First-principles data

According to hybrid DFT (HSE06), oxygen vacancy with incorporated nitrogen near the interface between amorphous Al2O3 and the amorphous InGaZn4O7 beneath it (in the amorphous InGaZn4O7, 6.4 Å away from interface 1) (remark: one site in one model; shallow levels aren't counted; includes a wider rearrangement of the stack) has a stable charge state q at EF = EV (amorphous InGaZn4O7) of 3 e and a q at EF = E_CBM of amorphous InGaZn4O7 of -1 e.